Computed values

Compound; System; Theory; Remark; Diffuseness 1 - p of electron scattering (share of drift momentum lost, 0 if specular); Added resistivity times thickness per surface of a thick film [μΩ cm nm]
Al-terminated CsCl-type NiAl(100) with an ordered adlayer of one O atom per primitive surface cell; primitive surface cell; r2SCAN + Boltzmann transport; "this method missed its lab check on pure metals; the layer's order was imposed; the layer has no moiré or disorder to scatter from"; 0.340; 3.87